RuFe2Ni (P4/mmm) was studied in RPBE, where its N(E) within ~0.2 eV of EF equals 1.621 states/eV per atom, its spin polarization near the Fermi level equals -24.69 % and its maximum site-projected spin moment equals 2.766 μB.